First-principles data

* Y$_3$CoC$_4$ (C2/m), at the lattice parameters of Ca$_3$CoC$_4$: hybrid DFT (HSE06) density of electronic states g(E) within roughly 0.2 eV on either side of the Fermi level 0.290 states/eV per atom
* La$_2$Cr$_2$CSi$_2$ (I4/mmm), P = 6 GPa: vdW-DF3-opt2 density of electronic states g(E) within roughly 0.2 eV on either side of the Fermi level 0.901 states/eV per atom
* Nb8Al (I4/mmm): WC density of electronic states g(E) within roughly 0.2 eV on either side of the Fermi level 1.063 states/eV per atom
* Al$_3$Mo$_2$Cu (P4/mmm), +1% (001) biaxial strain: DFT (r2SCAN) density of electronic states g(E) within roughly 0.2 eV on either side of the Fermi level 0.513 states/eV per atom, strain energy E$_s$ 2.436 meV/atom, ⟨σ$_∥$⟩ (tension positive) 2.529 GPa
* Ni$_2$SSe$_2$ (R$\bar{3}$m): DFT (r2SCAN) density of electronic states g(E) within roughly 0.2 eV on either side of the Fermi level 0.624 states/eV per atom
* hcp Cd (P63/mmc), at 4.5 GPa: rSCAN density of electronic states g(E) within roughly 0.2 eV on either side of the Fermi level 0.234 states/eV per atom
* Zr$_2$CoNi$_3$Ge$_3$ (Amm2): AM05 density of electronic states g(E) within roughly 0.2 eV on either side of the Fermi level 0.688 states/eV per atom
* Mn$_2$C (Pnnm): DFT (r2SCAN) density of electronic states g(E) within roughly 0.2 eV on either side of the Fermi level 0.444 states/eV per atom, spin polarization near the Fermi level -15.13 %, largest local spin magnetic moment μ$_{spin}$ 2.851 μ_B